aluminium arsenate in P2/c, No. 13 by r²SCAN -> ΔE_f -2.14 eV per atom; vs observed: AlAsO4 (P3121): formation enthalpy -1431.1 kJ/mol, or -2.4721 eV/atom (298.15 K)
ThGaAcN2 in P2_1/m, No. 11 by r²SCAN -> ΔE_f -1.16 eV per atom